We ran ωB97M-V//ωB97X-D3(BJ) on the gas-phase dissociation SO2Cl2⁺ → SO2Cl + Cl⁺ (remark: not checked against measurements) and found that its energy of dissociation at 0 K is 3.73 eV.
When an O atom (neighbours Zn at 1.99 Å (which has 4 O), In at 2.13 Å (5 O), In at 2.19 Å (7 O), In at 2.37 Å (5 O); 2.57 Å from the defect) at an O vacancy holding two H (charge 0; as two H on metals; the missing O was bonded to 4 In; nearest metals In at 2.1 Å, In at 2.2 Å, In at 2.7 Å, In at 3.0 Å and In at 3.5 Å) in amorphous In-Zn oxide (In:Zn = 2:1) is calculated with r²SCAN (remark: not checked against measurements; a learned potential made the glass; the structure isn't a minimum in HSE06; with the core hole its sign may differ), the O 1s binding energy shift in the initial-state approximation, relative to the O mean in the pristine film is -0.58 eV and the initial-state chemical shift of the O 1s XPS binding energy from the same atom's defect-free value is -0.67 eV.
When an In atom (bonded to 6 O; 3.68 Å from the defect) at an O vacancy (charge +2; the missing O was bonded to 3 In and 1 Ga; nearest metals In at 1.7 Å, Ga at 2.5 Å, In at 2.5 Å, In at 2.6 Å and Zn at 3.0 Å) in reduced-density amorphous InGaZnO4 (ρ = 5.53 g cm⁻³) is calculated with r²SCAN (remark: not checked against measurements; a learned potential made the glass; includes a lasting rearrangement of the glass; without the cell's charged background, about 0.2 eV higher per unit of positive charge; with the core hole its sign may differ), the In 1s binding energy shift in the initial-state approximation, relative to the In mean in the pristine film is -0.09 eV and the initial-state chemical shift of the In 1s XPS binding energy from the same atom's defect-free value is 0.02 eV.
We ran CCSD(T)//ωB97X-D3(BJ) on the gas-phase dipolar dissociation e⁻ + Rh(CO)(NO) → Rh(NO)⁻ + CO⁺ + e⁻ (remark: not checked against measurements; some of this molecule's thresholds have a large triples correction) and found that its thermodynamic threshold energy at 0 K is 14.89 eV.
When a potassium interstitial in hexagonal La2O3 in P-3m1, no. 164 (in the lowest form on its migration path) is calculated with HSE (remark: not checked against measurements), the minimum eigenvalue of the elastic dipole tensor P(q = +1), electron chemical potential at the VBM (positive for a defect that expands the host) is 8.1 eV, the P2 (principal elastic dipole components ordered P1 ≤ P2 ≤ P3, positive = expansive), q = +1, EF = E_VBM is 13.6 eV and the P_max(q = +1, EF = E_VBM), largest eigenvalue of the elastic dipole tensor (positive = expansion) is 13.6 eV.
We ran r²SCAN on a boron-on-nitrogen antisite in h-BN (at the measured lattice, charge -2) and found that its q_Bader(B) for one atom 0.0 Å from the defect center is 0.78 e, its average Bader charge of 3 B atoms 1.6 Å from the defect center is 0.95 e, its q_Bader(B) for one atom 1.9 Å from the defect center is 1.76 e, its average Bader charge of 6 N atoms 2.7 Å from the defect center is -2.23 e, its average Bader charge of 3 N atoms 2.8 Å from the defect center is -2.20 e and its average Bader charge of 2 B atoms 3.0 Å from the defect center is 2.21 e.
We ran ωB97M-V//ωB97X-D3(BJ) on the gas-phase oxidative addition Ru(dmbd)(CO)2 + SiH4 → RuH(SiH3)(dmbd)(CO)2 (dmbd: 2,3-dimethylbutadiene) (remark: this method missed its lab check on transition metals' reaction enthalpies; the bond is only partly broken in the product) and found that its H(products) − H(reactants) at 298 K is -112.9 kJ mol⁻¹, its reaction Gibbs energy ΔrG at 100 °C and 1 bar is -52.4 kJ mol⁻¹, its reaction Gibbs energy ΔrG at 200 °C and 1 bar is -36.5 kJ mol⁻¹, its reaction Gibbs energy ΔrG at 300 °C and 1 bar is -20.8 kJ mol⁻¹ and its reaction Gibbs energy ΔrG at 400 °C and 1 bar is -5.4 kJ mol⁻¹.
We ran r2SCAN+rVV10 on W_3/α-Al2O3(0001) (clean surface) (lowest flat-lying form) (remark: the flat form isn't level) and found that its closest W···W contact within the cluster is 2.27 Å, its shortest interatomic distance to O in the surface is 2.19 Å, its net atomic charge summed over the cluster, Bader method is 0.37 e, its Hirshfeld-partitioned net spin moment on the supported cluster is 0.0 Bohr magnetons and its E_adh, frozen free-cluster reference (positive = bound) is 5.69 eV.
We ran RPBE//rev-vdW-DF2 on the reaction Zr(CH3)* → Zr(CH2)* + H* on Si-terminated ZrSi2(021) (axes c < a < b) (remark: the barrier may be too low, as DFT didn't follow the whole path) and found that its ETS − EIS, with the adsorbed reactant as initial state is 1.35 eV.
When the reaction InF3(CO)(g) + e⁻ → InF2(CO)⁻(g, weakly bound fragment complex) + F(g) is calculated with CCSD(T)//ωB97X-D3(BJ) (remark: not checked against measurements), the thermodynamic threshold energy at 0 K is 1.53 eV.
We ran scalar-relativistic MP2 on a neutral N atom interacting with a second neutral N atom in vacuum (lowest electronic state found, relative to the separate atoms) (remark: not checked against measurements) and found that its interaction potential at an internuclear distance of 0.25 Å is 760.8 eV, its interaction potential at an internuclear distance of 0.35 Å is 374.4 eV, its interaction potential at an internuclear distance of 0.4 Å is 274.4 eV, its interaction potential at an internuclear distance of 0.45 Å is 197.3 eV, its interaction potential at an internuclear distance of 0.5 Å is 138.7 eV and its interaction potential at an internuclear distance of 0.6 Å is 63.53 eV.
When gaseous ZnBr (name: zinc monobromide) is calculated with PBE0-D3(BJ)//ωB97X-D3(BJ) (remark: not checked against measurements), the VIE is 8.82 eV, the adiabatic ionization potential is 8.73 eV, the vertical first electron affinity is 1.87 eV, the AEA is 2.14 eV and the VDE of the anion is 2.53 eV.
We ran optB86b-vdW on r2SCAN geometries on vacancy-mediated migration of copper in ZrC in Fm-3m, no. 225 (on Zr's site, paired with a vacancy of Zr) (remark: not checked against measurements; a lower path may be missing; activation energies built on it missed their lab check) and found that its migration barrier in all three dimensions is 4.29 eV and its highest transition-state energy among the impurity hops, referenced to the ground-state impurity–vacancy complex is 2.07 eV.
We ran r²SCAN on an In atom (bonded to 5 O and 1 H; to 6 O without the defect; 2.08 Å from the defect) at an O vacancy holding one H (charge +1; as H on metal; the missing O was bonded to 2 In and 1 Ga; nearest metals In at 2.0 Å, In at 2.1 Å, Ga at 3.0 Å, In at 3.3 Å and Zn at 3.3 Å) in non-crystalline In–Ga–Zn oxide with [In]:[Ga]:[Zn] = 1:2:1 (remark: not checked against measurements; a learned potential made the glass; without the cell's charged background, about 0.2 eV higher per unit of positive charge; with the core hole its sign may differ) and found that its In 1s binding energy shift in the initial-state approximation, relative to the In mean in the pristine film is -0.07 eV and its initial-state chemical shift of the In 1s XPS binding energy from the same atom's defect-free value is 0.67 eV.
We ran LAK + Landauer transport on the Σ11 (113)[1-10] symmetric tilt grain boundary in bcc Nb (remark: the same calculation in r2SCAN missed its lab check) and found that its Sharvin-corrected specific resistance is 0.624 fΩ m², its 1 − T̄ (T̄ = mean electron transmission probability) is 54.0 % and its specific Landauer conductance (per unit area) is 0.8648 ×10¹⁵ S/m².
We ran r²SCAN on HfWSi in Pnma, no. 62 (r2SCAN structure, axes b < a < c) and found that its ballistic-limit conductance per cross-sectional area, current crossing the (001) plane is 0.364 ×10¹⁵ S/m², its ballistic-limit conductance per cross-sectional area, current crossing the (100) plane is 0.424 ×10¹⁵ S/m², its ballistic-limit conductance per cross-sectional area, current crossing the (010) plane is 0.309 ×10¹⁵ S/m², its ballistic-limit conductance per cross-sectional area, current crossing the (110) plane is 0.330 ×10¹⁵ S/m², its ballistic-limit conductance per cross-sectional area, current crossing the (101) plane is 0.396 ×10¹⁵ S/m² and its ballistic-limit conductance per cross-sectional area, current crossing the (011) plane is 0.309 ×10¹⁵ S/m².
When the reaction In* + 3 F* + 3 H2(g) → In vacancy + InH3(g) + 3 HF(g) at a top In atom (originally bonded to 3 O and 3 F) on fluorinated bixbyite In2O3(111), with 3.4 F per nm² (1.78 nm² cell) is calculated with rev-vdW-DF2//r2SCAN+rVV10 (remark: r2SCAN+rVV10 missed its lab check on which materials etch), the overall reaction energy per atom removed is 6.80 eV.
When the HfClF3···SiH2ClF product complex formed by gas-phase ligand exchange between HfF4 and SiH2Cl2 (singlet) is calculated with PW6B95-D3(BJ)//ωB97X-D3(BJ) (remark: not checked against measurements), the ΔH(298 K) relative to separated reactants is -57.8 kJ mol⁻¹.
When the reaction SiCl2* → SiCl* + Cl* (decomposition of an adsorbed fragment; the group's Cl moves to a surface Ge atom that is bonded to its site) bridging neighbouring atoms of two dimers in one row (Si and Si) on otherwise clean Si0.5Ge0.5(001)-(2×1) coherently strained to Si (−2.0% strain) (2.36 nm² cell) is calculated with r2SCAN+rVV10 (remark: one random arrangement of the alloy; the reference surface relaxed to a lower form), the ZPE correction to the barrier is -0.02 eV and the change in zero-point energy on reaction is -0.01 eV.
We ran GGA-PBEsol on polar orthorhombic (Pca21) Hf0.5Zr0.5O2 with Ge on 6.25% of the cation sites ((001) film at -2% biaxial strain, one quasi-random Hf15Zr15Ge2O64 cell, uniform polarization reversal with oxygen crossing the cation planes, through Pbcm) (remark: the same calculation in r2SCAN+rVV10 missed its lab check; real films switch at far lower fields) and found that its intrinsic coercive field for forward switching, from the steepest slope of the energy path is 13.7 MV/cm and its Ec,int from the path's maximum slope, backward direction is 14.2 MV/cm.
When an N atom (bonded to 2 C and Al; accepting an H bond from O; one of 2 alike) of intact adsorbed Al(NMe2)3 on (101)-oriented α-cristobalite SiO2 with a single-silanol surface concentration of 4.9 × 10¹⁴ cm⁻² (coverage 0.61 per nm²) is calculated with HSE06 ΔSCF on r2SCAN+rVV10 geometries (remark: its lab check passed, but had no case like this; at best metastable, as a reacted form is lower), the EB(N 1s) (adsorbate-free surface E_vac = 0, calibrated to one experimental line) is 403.59 eV.
When a vacancy of Al in wurtzite AlN in P63mc (in its lowest form at each charge) is calculated with DD-r2SCAN (remark: not checked against measurements), the (−2/−1) level relative to the valence band maximum is 2.95 eV, the pressure derivative of the (-1/-2) level position above the valence-band maximum is 10 meV/GPa and the pressure dependence of the (-1/-2) level depth below EC, d(EC − ET)/dP is 34 meV/GPa.
When a nickel interstitial in c-Si (neutral, 1e20 defects/cm³) is calculated with HSE06 (partly with r2SCAN force constants) + T-matrix and Boltzmann transport (remark: the same calculation in r2SCAN missed its lab check; rough, as an atom is too loosely held to be harmonic), the average rate of phonon scattering by defects at 1 THz is 19 ns⁻¹, the average rate of phonon scattering by defects at 1.5 THz is 0.89 ns⁻¹, the average rate of phonon scattering by defects at 2 THz is 2.8 ns⁻¹, the average rate of phonon scattering by defects at 3 THz is 49 ns⁻¹, the average rate of phonon scattering by defects at 4 THz is 90 ns⁻¹ and the average rate of phonon scattering by defects at 6 THz is 130 ns⁻¹.
When F on O's site in HfZrO4 in Pc (polar orthorhombic phase, Hf and Zr in alternate (001) planes, charge 0, spin 1/2, on the O site with 1 Hf and 2 Zr at a mean 2.11 Å, about C1 symmetry, nucleus: O with 2 Zr at 2.01 to 2.21 Å and 1 Hf at 2.09 Å, 2.21 Å from the atom with the most spin) is calculated with DD-PBE0 on HSE06 geometries, the Fermi contact hyperfine coupling a_iso of ¹⁷O is -3.81 MHz, the oxygen-17 anisotropic hyperfine constant b, defined by A∥ = a + 2b is -3.69 MHz, the nuclear quadrupole coupling constant of ¹⁷O is 1.61 MHz and the Voronoi spin population of the atom is 0.055 electrons.